Calculated properties

formula	space group	system	theory	remark	result
PtCl2(CO)2 adsorbed on Si-terminated PtSi(011) (axes b < a < c) carrying 5.7 preadsorbed Cl per nm²	-	1.58 nm² surface supercell	RPBE//rev-vdW-DF2	the same calculation in rev-vdW-DF2 missed its lab check on clean surfaces	binding energy to the surface (negative if bound) 0.17 eV
initially bare anatase TiO2(001), after replacing 3.1 O per nm² by 2 Br each	-	1.28 nm² cell	RPBE//r2SCAN+rVV10	a rebuilt layer, which a real surface needn't reach; the starting surface has a lower form	vacuum level shift relative to the unmodified surface, referenced to the electrostatic potential deep in the slab 1.19 eV
RuSi	Pm-3m	randomly distributed substitutional C on Ru sites, concentration 12% on the ruthenium sublattice, 6.1 per 100 sites overall	r2SCAN on PBEsol geometries	the lattice partly rebuilt itself on relaxing	approximate percentage of the projected density of states at EF on Si atoms 15 %; approximate percentage of the projected density of states at EF on Ru atoms 82 %; approximate percentage of the projected density of states at EF on C atoms 4 %
Ni(Me-amd)2 adsorbed on Ni/Si-terminated NiSi(111) precovered with 2.6 H per nm²	-	1.54 nm² cell, Me-amd: N,N'-dimethylacetamidinate	rev-vdW-DF2	-	d_min(Ni–Si), adsorbate Ni to surface Si 2.18 Å; shortest bond from adsorbate Ni to surface Ni 2.75 Å; d_min(N–Si), adsorbate N to surface Si 1.81 Å; longest Ni-N bond length in the adsorbate 1.98 Å; longest C-N bond length in the adsorbate 1.47 Å; r_max(C–C), adsorbate-internal bonds 1.51 Å
a-HfO2 on monolayer WSe2	-	O atom (bonded to 2 Hf at 1.92 to 2.00 Å with an angle of 102°; 3.3 Å from the defect's centre; 1.4 Å into the amorphous HfO2 from the interface) at an O vacancy with added H (charge +1; 1.9 Å into the amorphous HfO2 from the interface) in a stack	r2SCAN ΔSCF on HSE06+D3(BJ) geometries	atoms' shifts narrowly missed their lab check; one small model of the interface	O 1s BE shift vs. the same atom without the defect 0.14 eV
the gas-phase oxidative addition RhCl3 + HF → RhHCl3F	-	-	r2SCAN-D4//ωB97X-D3(BJ)	the same calculation in ωB97M-V missed its lab check on activation energies; a ground state's spin is unsure; part of the path wasn't followed, so the barrier may be higher	Δ‡H at 298 K (triplet PES, referenced to separated reactants) 85.1 kJ mol⁻¹
gas-phase reaction Zr(NiPr2)(OMe)3 → ZrH(OMe)3 + iPrN=CMe2	-	-	ωB97M-V//PBE0-D3(BJ)	not checked against measurements	free energy change ΔG for the reaction at 700 K, 1 bar 27 kJ mol⁻¹
elementary step *CH3OH → *CH3O + *H on Ru(0001) in the presence of 1.9 adsorbed MeCp per nm²	-	1.59 nm² surface supercell	RPBE//rev-vdW-DF2	the clean surface's cell may differ in width	transition-state destabilisation relative to the clean surface, both energies referenced to the gas (positive = less stable) 0.03 eV
thermal ALD of CuAl2 on Al/Cu-terminated θ-CuAl2(101) from Cu(P(CH3)3)Cp, then Al(CH3)2Cl, then H2	-	doses: 10 Pa for 2 s then 100 Pa for 10 s then 100 Pa for 10 s, with 5 s purges	a mean-field microkinetic model on rev-vdW-DF2 (worse than guessing on published processes)	this model missed its lab check; the precursor already loosens a ligand as it lands; the model has no sink for the precursor's carbon, so any that stays limits growth; saturation is unsure, as dense layers rebuild the surface; self-limited growth, off the film's composition, with solid C favoured; the amount may depend on the film's assumed reach	net Al growth per cycle at 200 °C 3.0 atoms/nm²; net Cu growth per cycle at 200 °C 9.5 atoms/nm²
oxidative attack of H2O2 together with HCl on the Si–Si bond of the silicon model cluster SiH(SiH3)(OH)-SiH3 in water	-	nonconcerted oxidation, 3 additional explicit H₂O, 1 M preformed etchant complex	PBE0-D3(BJ)/SMD//B3LYP-D4	this method missed its lab check; the change with temperature is unreliable	per-bond log10 TST rate (rate in s⁻¹) for 1 M preassociated etchant at T = 80 °C -2.8
W(110)-(2×1) with 0.5 ML of O in threefold hollow sites	-	surface O atom (bonded to 2 W, and to Mo of the adsorbate; 0.4 Å above the adsorbate-free surface's top heavy atom) beside reacted MoF6 (split into F5Mo (on O and W) and F (on W)), coverage 0.88 × 10¹⁴ cm⁻²	r2SCAN on r2SCAN+rVV10 geometries	other products may be lower	initial-state Bader charge of O (no core hole) -1.12 e; final-state Bader charge of O, including the core-hole charge -0.77 e
(0001)-oriented wurtzite Al0.67Sc0.33N between shorted (110)-oriented molybdenum electrodes	-	8 cation planes thick, ordered alloy with zigzag chains of the rarer cation, bcc Mo strained to fit the film, abrupt single-domain model, with 1/3 N removed and 1/3 O added for each outermost cation at its top interface	PBEsol on r2SCAN+rVV10 geometries	not checked against measurements; such voltages were far off in lab checks, mostly with the wrong sign	built-in bias Vbi (TE minus BE electron barrier, D = 0) -0.24 V
gas-phase insertion reaction of SiF2 with Nb(CH3)3Cl2 giving Nb(SiF2CH3)(CH3)2Cl2	-	-	ωB97X-D3(BJ)	-	distance between the Nb and C atoms of the reacting bond in the first reactant 2.13 Å; BO_Mayer(Nb–C) of the reacting bond in reactant 1 1.13; Nb Hirshfeld charge (first reactant) 0.79 e
low-density amorphous structure of InGaZnO4 at 5.24 grams per cubic centimetre	-	In atom (neighbours O at 2.05, 2.07, 2.14, 2.16 and 2.20 Å; nearest metal Zn at 3.04 Å; 5.11 Å from the defect) at an O vacancy with one H 2.5 Å away (charge 0; as H on metal; the missing O was bonded to 1 Ga and 2 Zn; the metals nearest to the vacant site are Ga at 1.7 Å, Zn at 1.8 Å, Zn at 2.2 Å, Ga at 3.5 Å and Zn at 3.6 Å)	LAK on r2SCAN geometries	not checked against measurements; a learned potential made the glass; the isotropic part lacks core polarization; this form is never the stable one in HSE06	¹¹⁵In Fermi contact hyperfine coupling 44.3 MHz; weakest principal hyperfine coupling to the indium-115 nucleus 41.2 MHz; principal value of A(¹¹⁵In) with the second-largest magnitude 41.9 MHz; principal ¹¹⁵In hyperfine coupling constant of greatest magnitude 49.7 MHz
clean (10-10)-oriented GaN surface	-	C atom (bonded to H and 2 C; C-C 1.38 to 1.41 Å) of intact adsorbed Pt(MeCp)Me3, coverage 1.01 × 10¹⁴ cm⁻²	r2SCAN ΔSCF on r2SCAN+rVV10 geometries	its lab check passed, but had no case like this; partly dissociated, with a bond stretched by over 18%; at best metastable, as a reacted form is lower	binding energy Eb of the carbon 1s level with respect to the vacuum level of the surface without adsorbates (calibrated to one measured line) 289.04 eV
interstitial hydrogen near the Si2N2O/Si(001) heterointerface	-	Δz = 0.5 Å into Si from interface 1, 1 Si bonded in the +1 state, 1 Si in the -1 state	r²SCAN	one site in one model; a metastable level in HSE06; includes a wider rearrangement of the stack; the same calculation in HSE06 missed its lab check	Fermi energy relative to the Si VBM at which charge states +1 and 0 are equally stable 0.63 eV
α-cristobalite SiO2(101) with 4.9 Q³ silanols/nm²	-	C atom (in C6H17HfN2; bonded to 3 H and N; 3.2 Å above the adsorbate-free surface's top heavy atom) of the adsorbed product of the step O-Hf(NEtMe)3* + H2 → O-HfH(NEtMe)2* + HNEtMe (earlier: Hf(NEtMe)4 binds at O-H and loses NEtMe as HNEtMe), coverage 0.61 × 10¹⁴ cm⁻²	r2SCAN ΔSCF on r2SCAN+rVV10 geometries	not checked against measurements; the product may have lower forms	core-level shift of C 1s, referenced to C bonded to 3 H and N in isolated Hf(NEtMe)4, mean of 4 such atoms 0.40 eV; initial state contribution to the C 1s XPS shift relative to C bonded to 3 H and N in Hf(NEtMe)4 vapour, mean of 4 such atoms 0.78 eV; ΔBE_final(C 1s) vs. gas-phase TEMAHf, C with 3 H and N neighbours, mean over 4 such atoms -0.38 eV
isolated N2 molecule on a perfect, unsupported InSe monolayer	-	-	RPBE-D3(0) on r2SCAN+rVV10 geometries	r2SCAN+rVV10 missed its lab check on the few such cases measured; bonds of the sheet break open; partly strain, at r2SCAN+rVV10's lattice constant	energy at the top of the permeation barrier, measured from the gas-phase level 3.50 eV; activation energy for permeation from the physisorbed state 3.59 eV; maximum energy along the penetration path relative to the in-pore well 0.86 eV
aqueous oxidation of the Ge-Ge bond of GeH-Ge at a corner of a ten-atom cage cut from germanium and capped with H, as on a (111) face (a cluster model of germanium) by HO2⁻	-	microsolvated by 3 additional H2O, c(etchant) = 1 mol/L, oxidation in multiple steps	LC-ωPBE-D3(BJ)/SMD//B3LYP-D4	this method missed its lab check; the change with temperature is unreliable; ωB97M-V's barriers for Ge and SiGe are far above those from measured etch rates	common logarithm of the transition-state theory (TST) rate per bond per second in 1 molar etchant at 80 °C -10.6
transition state of the gas-phase silylation Rh(Me-amd)(CO)2 + SiH4 → Rh(SiH3)(CO)2 + HMe-amd	-	singlet path; HMe-amd: N,N'-dimethylacetamidine, Me-amd: N,N'-dimethylacetamidinate	ωB97X-D3(BJ)	-	imag. freq. (abs. value) 777 cm⁻¹; Rh···H separation in the additional bonding contact between the reactants 1.68 Å; Rh-H Mayer bond order (extra bond between the reactants) 0.45; Hirshfeld group charge Q of the atoms originating from the first reactant 0.09 e
Cr on Mo's site beside an adatom of H in free-standing monolayer 2H-MoTe2	-	-	rev-vdW-DF2	the same atoms are lower as another defect; its spin or shape changed in this method; not checked against measurements	formation energy when neutral (from bcc Cr, H2 gas and bcc Mo) 1.84 eV
bond cleavage in CH3CH2I* to yield CH2CH2I* and H* on Rh(111) with an acetylacetonate adlayer of 1.9 ligands nm⁻²	-	1.57 nm² cell, acac: acetylacetonate	r2SCAN+rVV10//rev-vdW-DF2	the same calculation in rev-vdW-DF2 missed its lab check on clean surfaces' barriers; any barrier to entering the layer is left out; the slab's lower magnetic state isn't used	Ea,app (from the gas-phase reactant) -0.45 eV
sapphire (Al2O3)	-	Pt substitutional on Al (PtAl), total magnetization (μB): 1 for q = -4, 0 for q = -5	r²SCAN	it has rearranged away from the named sites; one charge is never the lowest (negative U); the same atoms are lower as another defect; an unsure charge correction; one vibration describes it poorly; such barriers missed their lab check, and real ones can be far lower	classical electron capture barrier at charge -4 from the configuration coordinate diagram 0.42 eV; Marcus electron-capture barrier, q = -4 0.09 eV; Marcus hole-capture barrier, q = -5 1.90 eV
Si-doped GaAlAs2 (P-4m2, 6.25% of Ga sites substituted, 6.8×10²⁰ cm⁻³)	-	ordered alloy, neutral dopants in a periodic supercell, undoped r2SCAN lattice parameters, without SOC	HSE06 on r2SCAN geometries	not checked against measurements; the sampled k-points may miss some valleys	Fermi level position above the CBM (pristine host, same electron density, compensating jellium) 0.395 eV
adsorbate-free Ir(111) surface	-	ordered monolayer of the carboxylic acid C3H6O2 (R-COOH → RCOO* + ½ H2, R = ethyl), grafting density 3.93 molecules/nm², 1 per simulation cell	rev-vdW-DF2	not checked against measurements; a thicker slab probably binds a little more strongly	energy of reaction per attached molecule starting from the unfunctionalised substrate and the gas (negative if downhill) -0.91 eV; reaction energy per unit area relative to the uncoated surface and gas-phase molecules (negative = favorable) -3.6 eV/nm²
Si	Fd-3m	Pt_Si at the perfect screw dislocation, Burgers vector 1/2⟨110⟩, line along ⟨110⟩, core structure: glide set, reconstructed with a double period, one defect per 15.4 Å of line	HSE06 on r2SCAN geometries	not checked against measurements	thermodynamically stable defect charge state at the core, midgap Fermi level 0.00 e; ground-state charge of the defect in bulk material away from the dislocation, EF at the middle of the band gap 0.00 e; bulk defect level (+2/+1) above Ev 0.07 eV; bulk defect level (+1/0) above Ev 0.35 eV; bulk defect level (0/-1) above Ev 0.88 eV
the reaction Al(CH3)2Cl* → Al(CH3)2* + Cl* on Al/Co-terminated CoAl(110) precovered with 14.3 Al per nm²	-	0.91 nm² cell	harmonic transition-state theory on RPBE//rev-vdW-DF2	it may split as it lands; further bonds break past the saddle	log10 of the forward rate constant in s⁻¹ at 200 °C 11.1; log10 of the forward rate constant in s⁻¹ at 300 °C 11.4; log10 of the forward rate constant in s⁻¹ at 400 °C 11.7
baddeleyite-type HfO2	-	Cu-Ca pair (Cu_i–Ca_Hf), charge 0, spin 1/2, about C1 symmetry, nucleus: O with 1 Cu at 1.94 Å and 3 Hf at 2.15 to 2.21 Å, 1.94 Å from the atom with the most spin	PBEsol on HSE06 geometries	-	¹⁷O isotropic hyperfine coupling constant -37.1 MHz; uniaxial hyperfine constant b of the oxygen-17 nucleus (A∥ = a + 2b) -17.9 MHz; eQV_zz/h at the ¹⁷O nucleus -3.50 MHz; local spin population from Voronoi analysis 0.107 electrons
ordered Hf0.5Zr0.5O2	Pc	Y substitutional on Zr (YZr), polar orthorhombic phase, Hf and Zr in alternate (001) planes, charge 0, spin 1/2, about C1 symmetry, nucleus: Hf with 7 O at 2.05 to 2.21 Å, 2.16 Å from the atom with the most spin	HSE	a lower, rearranged state exists	local spin population from Voronoi analysis -0.018 electrons; s-orbital spin population in the atom's PAW sphere -0.001 electrons; spin-up minus spin-down p occupation in the atom's PAW sphere -0.001 electrons; d-projected spin magnetization within the atom's PAW sphere -0.018 electrons
intermediate of the gas-phase ligand exchange Rh(Me-amd)(CO)2 + SiH3N(CH3)2 → Rh(N(CH3)2)(CO)2 + SiH3N(C(CH3)(NCH3))(CH3)	-	singlet, with both the old and the new bonds; Me-amd: N,N'-dimethylacetamidinate	ωB97X-D3(BJ)	-	entropy with respect to the infinitely separated reactants (298 K, 1 bar) -232.2 J/(mol K); Hirshfeld group charge Q of the atoms originating from the first reactant 0.22 e
wurtzite AlN with 8.33% Sr and 8.33% Ge on the cation sublattice	-	zero stress, single Al40Sr4Ge4N48 SQS, homogeneous polarization switching via the nonpolar h-BN-like phase	r2SCAN+rVV10	not checked against measurements	transition-state energy for polarization switching, relative to the initial polar state 323.3 meV per formula unit; energy of the switched state relative to the initial state, with the dopant sites unchanged 5.3 meV per formula unit; Ps along c (ΔP/2) 130.4 μC cm⁻²
In dangling bond (back-bonded to two P and one O) near the Al2O3/In-terminated InP(001) interface	-	0.5 Å into the InP from interface 1, the upper cation-terminated (001) face of InP against Al2O3, total charge 0, reaction: In-H → bare In + H in a nearby bond	r²SCAN	one path at one site in one model; the bonds that change differ from those named; only H's modes are counted; not checked against measurements	ZPE correction to the forward barrier (H) -0.046 eV; ΔE_ZPE‡ (forward, D) -0.032 eV; ZPVE correction to the reverse reaction barrier with H -0.078 eV; ΔZPE‡_rev (D) -0.055 eV; ΔZPE of reaction for H 0.032 eV; ΔE_ZPE (reaction, D) 0.023 eV